Calculated properties

Within DFT-r2SCAN, Cl_i in a-In-Zn-O (In:Zn = 5:1) (site where it relaxes to chloride at q = -1, with Cl–In bonds of 2.64 and 2.92 Å, Fermi level at the CBM, referenced to ½Cl2) (remark: a learned potential made the glass; not checked against measurements; one site in one model) is found to have a formation energy (charge -1) of 0.02 eV.
Within r²SCAN+rVV10, the reaction Si-H* + AlMe2(OiPr) → Si-AlMe(OiPr)* + CH4 (ligand exchange on a hydrogen-ended surface) on dimerized Si0.5Ge0.5(100)-2×1 with one H adsorbed at each end of every dimer (periodic surface cell, 1.22 nm²) (remark: one random arrangement of the alloy) is found to have a length of the new Al-Si bond in the product of 2.45 Å.
Within DFT-r2SCAN, an O atom (bonded to 1 In, 1 Ga and 1 Zn at 1.82 to 2.11 Å) in amorphous InGaZnO4 of low density (5.24 g/cm³) (defect-free, quenched sample 8) (remark: such values missed their lab check; a learned potential made the glass) is found to have a quadrupole coupling C_Q of ¹⁷O of 4.42 MHz and a field-gradient asymmetry η of 0.51.
Within transition-state theory on r²SCAN-D4//PBE0-D3(BJ), the gas-phase reaction Bi(OEt)3 → BiH(OEt)2 + MeCHO (remark: not checked against measurements) is found to have a log10 of the high-pressure rate constant in s⁻¹ (200 °C) of -2.6, a log10 of the high-pressure rate constant in s⁻¹ (300 °C) of 0.1 and a log10 of the high-pressure rate constant in s⁻¹ (400 °C) of 2.0.
Within r²SCAN+rVV10, the etch step (*NH)SiF3 + HF(g) + H2O(g) → *NH2 + H2O(g) + SiF4(g) (HF breaking the last Si-N back bond, with H2O as the proton's relay) on α-cristobalite SiO2(101) with 4.9 single silanols per nm² (1.63 nm² cell) is found to have a length of the new N-H bond in the product of 1.01 Å.
CCHCCHCC(ads) on Ru(10-15) was studied in optB88-vdW//rev-vdW-DF2 (remark: the same calculation in rev-vdW-DF2 missed its lab check), where its formation energy (against CH4(g) and H2(g)) equals 6.32 eV.
Within rev-vdW-DF2 + harmonic transition-state theory, migration of the H atom deeper into C54-type TiSi2 at its Si-terminated (111) surface (axes a < b < c, the most weakly bound atom of an adsorbed layer of 10.3 H atoms/nm² (7 per cell), with the others left on the surface, from its most stable site on the surface to that up to 2.15 Å deep, no tunneling) (remark: not checked against measurements; the clean surface is partly reconstructed; the shallow and deep sites lie at nearly one depth; the layer reconstructs the surface, and other reconstructions may be lower) is found to have a log10 of the rate constant in s⁻¹ (200 °C) of 1.5, a log10 of the rate constant in s⁻¹ (300 °C) of 3.5 and a log10 of the rate constant in s⁻¹ (400 °C) of 5.0.
Si randomly substituted for Zr in ZrSi2 [Cmcm] (9% of Zr sites, equivalent to 2.9 per 100 total lattice sites) was studied in DFT-PBEsol (remark: many defects may have changed form on relaxing), where its density of states at the Fermi level equals 0.19 states/(eV atom).
Within DFT-r2SCAN, P42/nmc-phase HfO2 whose cation sites are 18.8% Fe and whose O sites are 4.69% vacant, the vacancies compensating the dopant (no applied stress, one SQS realization with cell contents Hf26Fe6O61) (remark: not checked against measurements; the tetragonal cell is distorted, and is tetragonal only on average) is found to have a mean optical permittivity of 4.97.
Bi-substituted 3C-SiC (F-43m) at a doping level of 3.0×10²¹ atoms/cm³ (6.25% of C lattice positions) (periodically doped with neutral impurities, r2SCAN cell parameters from before doping) was studied in DFT-r2SCAN (remark: not checked against measurements), where its mean linear lattice strain if the cell were freed equals 2.511 %, its linear lattice strain per dopant density equals 8.31 Å³ and its calculated change in the band gap from the dopants' lattice strain alone equals 0.049 eV.
Within PBE0-D3(BJ)//ωB97X-D3(BJ), the gas-phase dissociative electron attachment e⁻ + SrCp2 → SrCp⁻ + Cp (remark: not checked against measurements) is found to have a thermochemical threshold energy at 0 K of 2.99 eV.
Within HISS, O at an interstitial site in a-Ga2O3 (peroxide dumbbell when relaxed at charge 0, O–Ga bonds of 1.95/2.10 Å at one end and 1.93/2.01 Å at the other, ε_F at CBM, vs. ½O2) (remark: a learned potential made the glass; not checked against measurements, and a related check on crystals missed; a single hole may be bound too weakly; one site in one model) is found to have a formation energy (charge -1) of -1.16 eV.
Within DFT-PBEsol, Rh incorporated on the Cu sublattice in khatyrkite (CuAl2) (remark: not checked against measurements) is found to have a change in formation energy at a hydrostatic volume change of -1.5% of 32 meV, a change in formation energy at a hydrostatic volume change of +1.5% of -28 meV, a change in formation energy at -2% biaxial strain in the (001) plane of 45 meV, a change in formation energy at +2% biaxial strain in the (001) plane of -42 meV, a change in formation energy at -1% strain under uniaxial stress along [100] of 7 meV and a change in formation energy at +1% strain under uniaxial stress along [100] of -8 meV.
An O atom (of a hydroxyl; neighbours In at 2.22 Å (which has 5 O), In at 2.30 Å (6 O), In at 2.45 Å (6 O); H at 0.986 Å; 0.99 Å from the defect) at interstitial H (charge +1; as a hydroxyl; nearest metals In at 2.6 Å, Ga at 2.6 Å, In at 2.6 Å, Ga at 2.6 Å and In at 2.9 Å) in In-Ga-Zn oxide (amorphous, 2:1:1 metal atomic ratio) was studied in r²SCAN with half a core hole (remark: such values missed their lab check; a learned potential made the glass; includes a lasting rearrangement of the glass), where its shift of the onset of the O K-edge absorption (relative to the same atom without the defect) equals 1.64 eV and its shift of the centroid of the O K-edge absorption (relative to the same atom without the defect) equals 1.08 eV.
Within DFT-HSE06, Mo incorporated on the Al sublattice in zinc-blende AlAs (net charge: +1, number of unpaired electrons: 2) is found to have a distance from Mo to As (the 4 nearest As) of 2.48 Å and a stretching force constant between Mo and As (the 4 nearest As) of 8.4 eV/Å².
Within DFT-HSE06, polar orthorhombic (Pca2_1) ZrO2, La on 3.12% of cation sites, Gd on 3.12% of cation sites, compensating O vacancies on 1.56% of O sites (no applied stress, one SQS realization with cell contents Zr30LaGdO63) (remark: not checked against measurements; 4f levels left out) is found to have a calculated band gap (counting any defect levels) of 4.92 eV.
Within PBEsol at r²SCAN's lattice, an O interstitial in bixbyite In2O3 (charge 0, C1 symmetry, local vibrational mode: the only one, mainly a stretch of O-O) (remark: its lab check passed, but had no case like this) is found to have a harmonic wavenumber of 908 cm-1.
Within DFT-r2SCAN, an In atom (bonded to 6 O; 2.61 Å from the defect) at an O vacancy holding two H (charge +2; as one H on metal and a hydroxyl; the missing O was bonded to 1 In, 1 Ga and 2 Zn; nearest metals Zn at 1.7 Å, Ga at 2.0 Å, Zn at 2.1 Å, In at 3.0 Å and Ga at 3.4 Å) in amorphous In-Ga-Zn oxide (In:Ga:Zn = 3:1:2) (remark: not checked against measurements; a learned potential made the glass; includes a lasting rearrangement of the glass; without the cell's charged background, about 0.2 eV higher per unit of positive charge; with the core hole its sign may differ) is found to have an initial-state In 1s binding-energy shift (relative to its element's mean in the defect-free film) of -0.07 eV and an initial-state In 1s binding-energy shift (relative to the same atom without the defect) of 0.16 eV.
Within r²SCAN ΔSCF on r²SCAN+rVV10 geometries, a Sn atom (in F3Sn; bonded to 3 F, and to 2 O of the surface) of reacted SnF4 (split into F3HOSn (with OH from the slab, on O) and F (on Al)) on α-Al2O3 (0001) (hydroxylated, bridging OH: 15.3 nm⁻²) (0.73 nm⁻² coverage) (remark: not checked against measurements; other products may be lower) is found to have an initial-state part of the Sn 3d5/2 shift (relative to Sn bonded to 4 F in gaseous SnF4) of -2.39 eV.
ZrO2 in the tetragonal P42/nmc phase (in-plane lattice fixed to the polar phase's (111) plane at -3% biaxial strain, most stable orientation of this phase) was studied in r²SCAN+rVV10 (remark: the tetragonal cell is distorted, and is tetragonal only on average), where its density equals 5.864 g/cm³ and its effective polar phonon frequency equals 314 cm-1.
Within DFT-r2SCAN, the interface joining the (111) face of fcc copper to the (010) face of MnP-type NiSi (stacking from bottom to top, 16:3 coincidence cell, strain ≤ 2.4%, close-packed rows rotated by 9° from one crystal to the next) (remark: an idealized interface) is found to have an interlayer spacing (between the lower Cu and the upper NiSi) of 2.05 Å, a shortest Cu-Si distance (between the lower Cu and the upper NiSi) of 2.25 Å and a shortest Cu-Ni distance (between the lower Cu and the upper NiSi) of 2.39 Å.
Within PBE0-D3(BJ)//ωB97X-D3(BJ), the gas-phase dissociation HfCl4(NMe3) → HfCl4 + NMe3 (remark: not checked against measurements) is found to have a bond dissociation energy at 0 K of 1.02 eV.
Within PBE0-D3(BJ) on r²SCAN+rVV10 geometries, the reaction Ti-O + H2O → Ti-OH + H-O of one molecule with one Ti-O bond in TiO2 (amorphous) (one typical bond, r = 1.77 Å, θ(Ti–O–Ti) = 155°, nearest neighbors of attacked Ti: 6 O, of leaving O: 2 Ti) (remark: barely checked against measurements; a learned potential made the glass; other bonds change too; probably about 0.2 eV too low, to judge by coupled cluster on molecules; the search is unsure in glasses with a metal; includes the molecule's move from another atom, where it may react more easily; the attacked bond doesn't fully break) is found to have an activation barrier (from the molecule's lowest state beside the bond) of 0.78 eV.
Within ωB97M-V//PBE0-D3(BJ), the gas-phase reaction Ga(OMe) → GaH + HCHO (remark: not checked against measurements) is found to have a reaction enthalpy at 298 K of 213.8 kJ/mol, a Gibbs energy of reaction at 298 K and 1 bar of 178 kJ/mol, a Gibbs energy of reaction at 500 K and 1 bar of 151 kJ/mol and a Gibbs energy of reaction at 700 K and 1 bar of 124 kJ/mol.